Simulation summary

[r²SCAN+rVV10] MnMoSb2 (P63/m, no. 176): site magnetic moment (max.) = 4.11 μ_B, magnetization = 0.00 T, magnitude of the spin polarisation P at the Fermi energy = 0.00 %, energy change from FM to the most stable non-FM ordering = -24 meV per magnetic atom